DFT results

Q: What does DFT (r2SCAN) give for In<sub>2</sub>CaP<sub>2</sub> in P-3m1?
A: The electron effective mass is 0.34 m_0.

Q: What does optB86b-vdW give for Hg<sub>2</sub>MgSe<sub>3</sub> in P3m1?
A: The net magnetic moment μ is 0.00 Bohr magnetons per atom.

Task: estimate the DFT (PBEsol) result for GaZnMg in Imm2 (wavelength: 300, thickness: 10).
Answer: yellowness (b*) -1, CIE 1976 a,b chroma 1, solar-weighted absorptance of a planar surface 14 %, light transmittance τ<sub>v</sub> of a layer of thickness 10 nm under daylight illumination 11 %, hyperbolic bandwidth 0.00 eV and polarised reflectance contrast ΔR at 300 nm 3 points

Q: What does hybrid DFT (HSE06) give for Tl<sub>6</sub>TeS<sub>2</sub> in P31m?
A: The computed minimum vertical gap between the valence and conduction bands is 1.44 eV and the computed band-gap energy (incl. SOC) is 1.07 eV.

Q: What does r2SCAN+rVV10 give for Re3SnSbAs5 in Fmm2?
A: The formation energy from the elements is -0.10 eV per atom.

Task: estimate the an independent-particle absorption spectrum (r2SCAN, shifted to HSE06's gap) result for caesium trifluoride in R-3m.
Answer: optical birefringence at 589 nm 1.175, optical constant n at 589 nm 1.90 and computed absorption onset offset E<sub>onset</sub> − E<sub>g</sub> 0.17 eV

Task: estimate the rev-vdW-DF2 result for Pt<sub>4</sub>MoTa in Pmmm.
Answer: volume per atom 15.5 A^3/atom

Task: estimate the r2SCAN with independent particles and HSE06's gap result for AgLuSe<sub>2</sub> in P-42<sub>1</sub>m (gap: HSE06, wavelength: 589, thickness: 500).
Answer: high-frequency dielectric constant ε<sub>∞</sub> in the independent-particle approximation 7.66

Q: What does DFT (r2SCAN) give for rubidium triborate in I-4?
A: The net magnetic moment μ is 0.00 Bohr magnetons per atom.

Q: What does hybrid DFT (HSE06) give for SrH2 in P42/mnm?
A: The net magnetic moment μ is 0.00 Bohr magnetons per atom.

Q: What does r2SCAN+rVV10 give for silicon(IV) selenide in P2<sub>1</sub>/c?
A: The electron density-of-states effective mass is 1.03 m_0, the effective electron mass m<sub>n</sub>* in the direction of lowest mass is 0.48 m_0, the heaviest principal electron mass is 0.80 m_0, the energy of the next band above the CBM at the same k-point, relative to the CBM is 0.42 eV, the DOS effective mass m<sub>d</sub>* for holes is 3.83 m_0 and the hole effective mass in the lightest direction is 1.18 m_0.

Q: What does DFT (r2SCAN) give for RuCoMgSc<sub>5</sub> in Cm?
A: The maximum magnetic moment on an individual atom is 0.86 μB, the μ<sub>0M</sub> is 0.01 T, the magnitude of the spin polarisation of the Fermi-level density of states is 5 % and the energy of the lowest non-ferromagnetic order relative to the ferromagnetic state is 11 meV per magnetic atom.

Q: What does r2SCAN+rVV10 give for TiThGeO<sub>6</sub> in Cm?
A: The volume per atom is 12.6 A^3/atom.

Task: estimate the DFT (r2SCAN) result for SnPdAc in P-6m2.
Answer: volume per atom 27.6 A^3/atom

Task: estimate the PBEsol, harmonic result for AlNiZr in P-62m.
Answer: lowest zone-centre optic phonon wavenumber calculated with PBEsol (negative when imaginary) 144 cm^-1, PBEsol wavenumber of the highest mode at q = 0 with no LO-TO correction 334 cm^-1, min ω<sub>ph</sub>(q) over cell-doubling q (PBEsol, < 0 if imaginary) -29 cm^-1, GGA-PBEsol frequency of the leading phonon instability (negative, 0 if absent) -29 cm^-1 and ω<sub>max</sub> (PBEsol phonons) 368 cm^-1

Task: estimate the r2SCAN+rVV10 result for CaSnF6 in R-3.
Answer: net magnetic moment μ 0.00 Bohr magnetons per atom

Q: What does r2SCAN+rVV10 with independent particles and HSE06's gap, at long wavelengths give for B2S3 in P21/c?
A: The long-wavelength birefringence in the independent-particle approximation is 0.612 and the zero-frequency IPA refractive index n(0) is 2.19.

Task: estimate the DFT (r2SCAN) result for NaSrNi2N2 in P4/mmm.
Answer: net transport spin polarization along the majority-spin direction 0.0 % and difference between the maximum and minimum plasma frequencies 7.07 eV

Task: estimate the hybrid DFT (HSE06) result for Ti<sub>2</sub>PbCaO<sub>6</sub> in Pmc2<sub>1</sub>.
Answer: computed minimum vertical gap between the valence and conduction bands 3.41 eV and computed band-gap energy (incl. SOC) 3.23 eV

Task: estimate the DFT (r2SCAN) result for CsCuS4 in C2/c.
Answer: ρ 3.26 g/cm³, E<sub>hull</sub> (compound itself excluded from the hull) 11 meV per atom and energy of cohesion 3.26 eV per atom

Q: What does DFT (r2SCAN) give for Zr2SbN in P63/mmc?
A: The net magnetic moment μ is 0.00 Bohr magnetons per atom.

Task: estimate the r2SCAN+U+rVV10 result for CrMnCsBr<sub>6</sub> in R3.
Answer: electron density-of-states effective mass 0.95 m_0, minimum energy separation to the next conduction band for states near the CBM 1.11 eV, effective electron mass m<sub>n</sub>* in the direction of lowest mass 0.66 m_0, heaviest principal electron mass 0.75 m_0, energy of the next band above the CBM at the same k-point, relative to the CBM 1.35 eV and DOS effective mass m<sub>d</sub>* for holes 3.46 m_0

Q: What does DFT (r2SCAN) give for ThNiIn in P-62m?
A: The bulk resistivity at room temperature is 56.3 μΩ·cm.

Task: estimate the DFT (PBEsol) result for BaAl2O4 in Cm.
Answer: net magnetic moment μ 0.00 Bohr magnetons per atom

Task: estimate the r2SCAN+rVV10 result for Bi<sub>2</sub>AgY in P4/nmm.
Answer: plasma frequency maximized over polarization directions 5.41 eV and ω<sub>p</sub>,mid/ω<sub>p</sub>,min 1.8

Task: estimate the derived from a calculation of effective masses (r2SCAN on HSE06+D3's structure, without spin-orbit coupling) result for aluminium tribromide in R-3.
Answer: r2SCAN ratio of the larger to the smaller of the average electron and hole effective masses 2.37

Q: What does r2SCAN+D4 give for Sb2OSeS in C2/m?
A: The minimum energy spacing between the highest and second-highest valence bands near the band edge is 0.00 eV, the hole effective mass in the lightest direction is 0.65 m_0, the highest hole effective mass in any crystal direction is 2.38 m_0, the vertical energy spacing from the valence band edge to the next band below is 0.32 eV, the avg. intralayer hole eff. mass is 1.84 m_0 and the splitting between the spin-up and spin-down conduction band minima is 0.00 eV.

Q: What does r2SCAN+D4 give for TiLiN<sub>3</sub> in R-3m?
A: The ρ is 3.35 g/cm³.

Task: estimate the DFT (r2SCAN) result for IrTa<sub>6</sub>Si in Pm-3.
Answer: volume per atom 16.8 A^3/atom

Task: estimate the vdW-DF3-opt2 result for PbCaClF<sub>3</sub> in P4/nmm.
Answer: volume per atom 16.8 A^3/atom

Task: estimate the DFT (r2SCAN) result for Au<sub>2</sub>Zr in I4/mmm.
Answer: formation energy from the elements -0.64 eV per atom

Task: estimate the DFT (PBEsol) result for Ir<sub>2</sub>AgS<sub>4</sub> in Fd-3m (wavelength: 555, thickness: 200).
Answer: a* 1, yellowness (b*) -8, CIE 1976 a,b chroma 8, solar-weighted absorptance of a planar surface 64 %, light transmittance τ<sub>v</sub> of a layer of thickness 200 nm under daylight illumination 1 % and hyperbolic bandwidth 0.00 eV